cubic perovskite SnCsF<sub>3</sub> by DFT (PBEsol) -> speed of sound (longitudinal, polycrystalline) 3.827 km/s, polycrystalline transverse sound velocity 1.908 km/s, Θ<sub>D</sub> (elastic) 231.4 K